Calculated properties

Calculations on interstitial gold in monoclinic HfZrO4 in Pc (an ordered alloy, in the lowest form on its migration path) with HSE06 (remark: depends on the cell's size; a rival form or path lies close; not checked against measurements) yield a lowest eigenvalue of the elastic dipole tensor in charge state +3, with the Fermi level at the VBM (positive for lattice expansion) of 24.8 eV, a P2 (principal elastic dipole components ordered P1 ≤ P2 ≤ P3, positive = expansive), q = +3, EF = E_VBM of 26.3 eV and a maximum eigenvalue of the elastic dipole tensor Pij for q = +3 and EF = E_VBM (positive = expansive) of 49.4 eV.

With HSE06, we obtain for interstitial ruthenium in m-HfO2 (in its lowest form at each charge) (remark: not checked against measurements) a lowest principal elastic dipole moment at charge 0 (positive sign: defect expands the lattice) of 4.2 eV, an intermediate eigenvalue of the elastic dipole tensor in charge state 0 (positive for lattice expansion) of 9.2 eV and a maximum eigenvalue of the elastic dipole tensor Pij for q = 0 (positive = expansive) of 21.9 eV.

With r2SCAN, we obtain for interstitial boron in m-ZrO2 (in the lowest form on its migration path) (remark: a rival form or path lies close; not checked against measurements) a lowest eigenvalue of the elastic dipole tensor in charge state +3, with the Fermi level at the VBM (positive for lattice expansion) of -4.1 eV, a P2 (principal elastic dipole components ordered P1 ≤ P2 ≤ P3, positive = expansive), q = +3, EF = E_VBM of 12.8 eV and a maximum eigenvalue of the elastic dipole tensor Pij for q = +3 and EF = E_VBM (positive = expansive) of 16.7 eV.

With r2SCAN, we obtain for the complex formed by silicon at the gallium position and interstitial hydrogen in CuAu-I ordered InGaAs2 in P-4m2 (an ordered alloy, in its lowest form at each charge) (remark: not checked against measurements) a lowest principal elastic dipole moment at charge 0 (positive sign: defect expands the lattice) of -1.1 eV, an intermediate eigenvalue of the elastic dipole tensor in charge state 0 (positive for lattice expansion) of -0.2 eV and a maximum eigenvalue of the elastic dipole tensor Pij for q = 0 (positive = expansive) of 0.8 eV.